InS (space group P6$_{3}$/mmc) by r2SCAN+rVV10 → theoretical Kane energy at the minimum direct band gap 2.83 eV
SrZnCl$_{4}$ (space group I4$_{1}$/a) by r2SCAN meta-GGA → formation enthalpy -2.12 eV per atom
Ba$_{2}$HgI$_{6}$ (space group P2$_{1}$/c) by r2SCAN+rVV10 → G-modulus 8 GPa, Young's modulus 22 GPa
NaLiTe (space group Pnma) by r2SCAN meta-GGA → bulk modulus K 26 GPa
La2HgS4 (space group C2/m) by r2SCAN meta-GGA → G-modulus 17 GPa, Young's modulus 45 GPa
BiSb (space group R3m) by r2SCAN+rVV10 → bulk modulus K 38 GPa
Zn$_{2}$TeS(100) (space group P$\bar{4}$m2) by r2SCAN+rVV10 → surface energy per unit area 0.46 J m-2
NaInCl$_{3}$(10$\bar{1}$4) (space group R3) by r2SCAN meta-GGA → surface energy per unit area 0.17 J m-2